LaCo4B (Cmmm, no. 65), without spin polarization by r2SCAN → formation enthalpy 0.04 eV per atom
ScHf3Ni2 (Fmm2) by PBE → V/N 18.2 Å³ per atom
NiO(OH) (P21/m) by r²SCAN+U → magnetic moment 0.25 Bohr magnetons per atom
FeTiF8 (Pmn2_1, no. 31) by r²SCAN+U+rVV10 → site magnetic moment (max.) 3.18 Bohr magnetons, spontaneous magnetization 0.00 T, FM stabilisation energy against the most favourable competing order -102 meV per magnetic atom
Eu2Ir2GaSn3 (Cm, no. 8) by LDA → site magnetic moment (max.) 6.64 Bohr magnetons, spontaneous magnetization 0.95 T, Fermi-level spin polarization magnitude 52 %, FM stabilisation energy against the most favourable competing order 2 meV per magnetic atom
Zr2P2SeS (P4mm) by r2SCAN → calculated electronic band gap 0.00 eV
Hf5Sn2Se12 (C2/m, no. 12) by r²SCAN+rVV10 → V/N 28.2 Å³ per atom
MgMnFe2As2 (P4mm, no. 99) by r2SCAN → V/N 15.3 Å³ per atom
InPF6 (Fm-3m) by PBE → calculated electronic band gap 4.97 eV
CsTlPdF6 (F-43m, no. 216) by r2SCAN → high-frequency dielectric constant ε_∞ (r2SCAN) 2.67
Sc2W5Be4C9 (R-3m) by r2SCAN → formation enthalpy -0.19 eV per atom
La2CdO4 (C2/m, no. 12) by HSE06 → calculated min. direct gap 3.74 eV
γ′-Ni3Ga by r2SCAN → shear elastic modulus 91 GPa, tensile modulus 237 GPa
Li2Mn3O(BO3)2 (Cc, no. 9) by r2SCAN → magnetic moment 0.36 Bohr magnetons per atom
Y2CdO2Cl4 (P21/m) by HSE06 → calculated electronic band gap 5.36 eV
Hg3Te2Cl2 (I2_13, no. 199) by DD-r²SCANH with spin-orbit coupling → lowest direct band-to-band transition energy minus band gap in DD-r2SCANH 0.00 eV
Cs2AuAlAs2 (Ibam, no. 72) by r2SCAN → mass density 5.55 g/cm^3, E_compound − E_competing phases 42 meV/atom, cohesive energy (E_coh) 2.97 eV per atom
TlMnCrO4 (P2_1/m, no. 11) by r²SCAN+rVV10 → bulk modulus B_0 84 GPa
Gd3CuSiS7 (P6_3, no. 173) by r2SCAN → formation enthalpy -1.76 eV per atom
Sr3MnNb2O9 (P-3m1) by r²SCAN+U → V/N 13.3 Å³ per atom
Fe3CrO6 (R32, no. 155), transition: Néel by r²SCAN+U fit to orders, mean field → Néel temperature in the mean-field approximation from a fit to the energies of magnetic configurations 803 K
Yb6Ni3Al7O24 (I-43d, no. 220) by r2SCAN → mass density 6.91 g/cm^3, E_compound − E_competing phases 43 meV/atom, cohesive energy (E_coh) 5.93 eV per atom
ThOsO4F4 (F-43m, no. 216) by r²SCAN+rVV10 → V/N 28.7 Å³ per atom
Rb2NaCrS4 (Fddd, no. 70) by r2SCAN → V/N 30.5 Å³ per atom